Calculated properties

- Hf2CrSi2 [P4/mbm], (100) surface, 16.0 Å film: SOGGA total magnetic moment per atom 0.19 μB per atom
- SrLaPSe [R3m], neutral Sr-on-La antisite defect (Sr_La), supercell of 28 atoms: DFT-r2SCAN (remark: doubtful) total spin magnetic moment of the cell 0.279 Bohr magnetons, largest single-site spin moment (m_max) 0.024 Bohr magnetons
- HfZr4Ti2N7 [R3m]: HISS DOS within ~0.4 eV of EF 0.295 states/eV per atom
- Hf9In2Al [P4/mmm], neutral Al-on-In antisite defect (Al_In), 24-site supercell, all Δμ = 0 relative to the elemental phases: OFR2 (remark: doubtful: it includes the strain energy of another functional's geometry) formation enthalpy -0.15 eV
- NaYP2S6 [P-1], neutral P-on-S antisite defect (P_S) (site 5 of 6), supercell of 40 atoms: DFT-PBEsol total spin magnetic moment of the cell 1 Bohr magnetons, largest single-site spin moment (m_max) 0.299 Bohr magnetons
- WMo2Al [P4_2/mmc], neutral Mo-on-Al antisite defect (Mo_Al), 32-site supercell, all Δμ = 0 relative to the elemental phases: DFT-PBEsol formation enthalpy 1.70 eV
- Cd4ZnTe5 [I-4]: DFT-HSE06 unit-cell parameter a 10.24 Å, c 6.482 Å, mass per unit volume 5.638 g/cc, average nearest-neighbor distance 2.754 Å, min. internuclear distance 2.675 Å
- ordered Hg0.2Zn0.8S0.6Te0.4 [R3m], (11-20)-oriented surface, 4.1 Å thick: PBEsol+D3(BJ) VBM depth below vacuum 5.67 eV
- MoN (molybdenum mononitride) [P6_3/mmc], Ce atom occupying a Mo lattice site (Ce_Mo) (site 1 of 2), site fraction 1/16: DFT-r2SCAN unit-cell parameter a 2.872 Å, c 11.53 Å, average nearest-neighbor distance at the 6-coordinate dopant site 2.364 Å, lattice volume change on a per-atom basis 3.081 %
- YNb2B6 [P6/mmm], (10-10)-oriented surface, 4.7 Å thick: HISS (remark: doubtful: it includes the strain energy of another functional's geometry) specific surface energy 4.33 J/m^2
- Ta2TiC3 [P-3m1], neutral C vacancy (site 3 of 4), 48-atom cell, from the pure elements: DFT-PBEsol formation enthalpy 0.78 eV
- Fe2CoPt7Ni4 [P4mm], Cu atom occupying a Ni lattice site (Cu_Ni) (site 3 of 4), 25% Cu doping: DFT (LDA) DOS within ~0.4 eV of EF 1.304 states/eV per atom, spin polarisation of the electronic states near the Fermi level -22.21 %, total spin magnetic moment of the cell 10.58 Bohr magnetons, largest single-site spin moment (m_max) 2.696 Bohr magnetons